(0001)-oriented α-Al2O3 with its surface hydroxylated to 15.3 bridging OH per nm², Cl atom (bonded to W; accepting an H bond from O) of intact adsorbed WOCl4, coverage = 0.73/nm2
functional: r2SCAN ΔSCF on r2SCAN+rVV10 geometries
remark: not checked against measurements; a bond of the surface opens
Cl 2p3/2 core-level shift (CLS) from the line of Cl bound to W in gas-phase WOCl4: -3.53 eV
initial-state term of ΔEB(Cl 2p3/2) relative to Cl attached to W in WOCl4 gas: -2.77 eV
final-state contribution to the Cl 2p3/2 core-level shift relative to Cl bonded to W in gas-phase WOCl4: -0.76 eV